Calculated properties

Al5InP4As2 (Cm)
functional: PBE
remark: doubtful
CBM effective mass: 0.34 m0

MoReS4 (Pm), sheet, 1 layer
functional: PBE+D3(BJ)
electron work function: 4.54 eV

indium(II) sulfide (InS), freestanding sheet
functional: HSE06@PBE
theoretical E_gap: 2.79 eV

ruthenium diboride (RuB2) (Pmmn), (100)-oriented surface, 8.5 Å thin film
functional: r²SCAN
electron work function: 5.04 eV

TiNbRu2 (Fm-3m), Ag substituting for Ru, 1 in 16
functional: PBE
substitution energy E_sub: 1.78 eV

InSc2BN4 (Cm), (010)-oriented surface, 5.2 Å thin film
functional: PBEsol
remark: doubtful: the cells may differ in a second way, such as a distortion that only some of them made, so their differences needn't come from the stated change
electron affinity χ: 3.32 eV

ordered ZnSe0.5Te0.25S0.25 (I-42m)
functional: GLLB-SC
harmonic mean of the directional hole effective masses: 0.344 m0

lanthanum yttriate (LaYO3) (P3m1), (11-20)-oriented surface, 7.6 Å thin film
functional: PBE0@PBE
electron affinity χ: 0.75 eV